Within r2SCAN meta-GGA, YRuPdGe₂ in I4̄m2, #119 is found to have an imaginary part of the dielectric constant due to interband transitions at 0.5 eV of 49, an imaginary part of the dielectric constant due to interband transitions at 0.75 eV of 29, an imaginary part of the dielectric constant due to interband transitions at 1 eV of 33, an imaginary part of the dielectric constant due to interband transitions at 1.25 eV of 25, an imaginary part of the dielectric constant due to interband transitions at 1.5 eV of 21 and an imaginary part of the dielectric constant due to interband transitions at 2 eV of 14.
Within r2SCAN meta-GGA, YZnGa2Al in I-4m2 is found to have an imaginary part of the dielectric constant due to interband transitions at 3 eV of 18 and an imaginary part of the dielectric constant due to interband transitions at 5 eV of 7.8.
Pt₂CoGa in I4/mmm, #139 was studied in r2SCAN meta-GGA, where its imaginary part of the dielectric constant due to interband transitions at 0.5 eV equals 15, its imaginary part of the dielectric constant due to interband transitions at 0.75 eV equals 20, its imaginary part of the dielectric constant due to interband transitions at 1 eV equals 22, its imaginary part of the dielectric constant due to interband transitions at 1.25 eV equals 21, its imaginary part of the dielectric constant due to interband transitions at 1.5 eV equals 23 and its imaginary part of the dielectric constant due to interband transitions at 2 eV equals 22.
Within r2SCAN meta-GGA, ScHfZnAl in P4mm, #99 is found to have an imaginary part of the dielectric constant due to interband transitions at 3 eV of 14 and an imaginary part of the dielectric constant due to interband transitions at 5 eV of 6.1.
Within r2SCAN meta-GGA, Cu₂AgZn₂ in C2/m, #12 is found to have an imaginary part of the dielectric constant due to interband transitions at 3 eV of 10 and an imaginary part of the dielectric constant due to interband transitions at 5 eV of 4.1.
Within r2SCAN+rVV10, AsTeSe₃ in P2₁/m, #11 is found to have an imaginary part of the dielectric constant due to interband transitions at 0.5 eV of 19, an imaginary part of the dielectric constant due to interband transitions at 0.75 eV of 18, an imaginary part of the dielectric constant due to interband transitions at 1 eV of 22, an imaginary part of the dielectric constant due to interband transitions at 1.25 eV of 19, an imaginary part of the dielectric constant due to interband transitions at 1.5 eV of 17 and an imaginary part of the dielectric constant due to interband transitions at 2 eV of 24.
Ca3AuAl3 in C2/m was studied in r2SCAN meta-GGA, where its imaginary part of the dielectric constant due to interband transitions at 3 eV equals 7.4 and its imaginary part of the dielectric constant due to interband transitions at 5 eV equals 5.0.
Within r2SCAN meta-GGA, Pd5Al6 in Immm is found to have an imaginary part of the dielectric constant due to interband transitions at 3 eV of 9.1 and an imaginary part of the dielectric constant due to interband transitions at 5 eV of 6.4.
Within r2SCAN meta-GGA, Sr2Au4Ga3Al in P-4m2 is found to have an imaginary part of the dielectric constant due to interband transitions at 0.5 eV of 81, an imaginary part of the dielectric constant due to interband transitions at 0.75 eV of 45, an imaginary part of the dielectric constant due to interband transitions at 1 eV of 29, an imaginary part of the dielectric constant due to interband transitions at 1.25 eV of 24, an imaginary part of the dielectric constant due to interband transitions at 1.5 eV of 24 and an imaginary part of the dielectric constant due to interband transitions at 2 eV of 22.
Within r2SCAN meta-GGA, LaRuZn in P2₁/c, #14 is found to have an imaginary part of the dielectric constant due to interband transitions at 3 eV of 18 and an imaginary part of the dielectric constant due to interband transitions at 5 eV of 6.7.
Within r2SCAN meta-GGA, La₄MgRu in F4̄3m, #216 is found to have an imaginary part of the dielectric constant due to interband transitions at 3 eV of 13 and an imaginary part of the dielectric constant due to interband transitions at 5 eV of 4.6.
MgZrNi in Cmcm was studied in r2SCAN meta-GGA, where its imaginary part of the dielectric constant due to interband transitions at 3 eV equals 13 and its imaginary part of the dielectric constant due to interband transitions at 5 eV equals 6.7.
La12Ni6Ge in Im-3 was studied in r2SCAN meta-GGA, where its imaginary part of the dielectric constant due to interband transitions at 0.5 eV equals 80, its imaginary part of the dielectric constant due to interband transitions at 0.75 eV equals 57, its imaginary part of the dielectric constant due to interband transitions at 1 eV equals 47, its imaginary part of the dielectric constant due to interband transitions at 1.25 eV equals 36, its imaginary part of the dielectric constant due to interband transitions at 1.5 eV equals 26 and its imaginary part of the dielectric constant due to interband transitions at 2 eV equals 17.
NbIn in I4/mmm was studied in r2SCAN meta-GGA, where its imaginary part of the dielectric constant due to interband transitions at 3 eV equals 23 and its imaginary part of the dielectric constant due to interband transitions at 5 eV equals 10.
Within r2SCAN meta-GGA, CaAuSn in Pnma, #62 is found to have an imaginary part of the dielectric constant due to interband transitions at 0.5 eV of 21, an imaginary part of the dielectric constant due to interband transitions at 0.75 eV of 18, an imaginary part of the dielectric constant due to interband transitions at 1 eV of 24, an imaginary part of the dielectric constant due to interband transitions at 1.25 eV of 22, an imaginary part of the dielectric constant due to interband transitions at 1.5 eV of 17 and an imaginary part of the dielectric constant due to interband transitions at 2 eV of 17.
Li₂NiPdCd₂In₂ in P4̄m2, #115 was studied in r2SCAN meta-GGA, where its imaginary part of the dielectric constant due to interband transitions at 0.5 eV equals 44, its imaginary part of the dielectric constant due to interband transitions at 0.75 eV equals 23, its imaginary part of the dielectric constant due to interband transitions at 1 eV equals 8.4, its imaginary part of the dielectric constant due to interband transitions at 1.25 eV equals 5.8, its imaginary part of the dielectric constant due to interband transitions at 1.5 eV equals 7.1 and its imaginary part of the dielectric constant due to interband transitions at 2 eV equals 12.
LaAgGa in C2/m, #12 was studied in r2SCAN meta-GGA, where its imaginary part of the dielectric constant due to interband transitions at 0.5 eV equals 56, its imaginary part of the dielectric constant due to interband transitions at 0.75 eV equals 32, its imaginary part of the dielectric constant due to interband transitions at 1 eV equals 27, its imaginary part of the dielectric constant due to interband transitions at 1.25 eV equals 23, its imaginary part of the dielectric constant due to interband transitions at 1.5 eV equals 21 and its imaginary part of the dielectric constant due to interband transitions at 2 eV equals 20.
Within r2SCAN meta-GGA, MgZr₂Ga in P4/mmm, #123 is found to have an imaginary part of the dielectric constant due to interband transitions at 0.5 eV of 67, an imaginary part of the dielectric constant due to interband transitions at 0.75 eV of 40, an imaginary part of the dielectric constant due to interband transitions at 1 eV of 24, an imaginary part of the dielectric constant due to interband transitions at 1.25 eV of 19, an imaginary part of the dielectric constant due to interband transitions at 1.5 eV of 18 and an imaginary part of the dielectric constant due to interband transitions at 2 eV of 16.
Ba₂Pt₃CuSb₄ in P4̄m2, #115 was studied in r2SCAN meta-GGA, where its imaginary part of the dielectric constant due to interband transitions at 3 eV equals 9.8 and its imaginary part of the dielectric constant due to interband transitions at 5 eV equals 7.7.
Within r2SCAN meta-GGA, Hf₃CuZn₁₂ in P4/mmm, #123 is found to have an imaginary part of the dielectric constant due to interband transitions at 0.5 eV of 69, an imaginary part of the dielectric constant due to interband transitions at 0.75 eV of 56, an imaginary part of the dielectric constant due to interband transitions at 1 eV of 39, an imaginary part of the dielectric constant due to interband transitions at 1.25 eV of 32, an imaginary part of the dielectric constant due to interband transitions at 1.5 eV of 28 and an imaginary part of the dielectric constant due to interband transitions at 2 eV of 19.
Pd₅CuP in P4/mmm, #123 was studied in r2SCAN meta-GGA, where its imaginary part of the dielectric constant due to interband transitions at 3 eV equals 13 and its imaginary part of the dielectric constant due to interband transitions at 5 eV equals 5.1.
Within r2SCAN meta-GGA, NbVRh₂ in P4/mmm, #123 is found to have an imaginary part of the dielectric constant due to interband transitions at 0.5 eV of 83, an imaginary part of the dielectric constant due to interband transitions at 0.75 eV of 53, an imaginary part of the dielectric constant due to interband transitions at 1 eV of 39, an imaginary part of the dielectric constant due to interband transitions at 1.25 eV of 39, an imaginary part of the dielectric constant due to interband transitions at 1.5 eV of 36 and an imaginary part of the dielectric constant due to interband transitions at 2 eV of 33.
Within r2SCAN+rVV10, In3Te in Pmmn is found to have an imaginary part of the dielectric constant due to interband transitions at 0.5 eV of 67, an imaginary part of the dielectric constant due to interband transitions at 0.75 eV of 71, an imaginary part of the dielectric constant due to interband transitions at 1 eV of 60, an imaginary part of the dielectric constant due to interband transitions at 1.25 eV of 54, an imaginary part of the dielectric constant due to interband transitions at 1.5 eV of 53 and an imaginary part of the dielectric constant due to interband transitions at 2 eV of 32.
Within r2SCAN meta-GGA, Ta₂NbMo₂ in C2/m, #12 is found to have an imaginary part of the dielectric constant due to interband transitions at 3 eV of 22 and an imaginary part of the dielectric constant due to interband transitions at 5 eV of 19.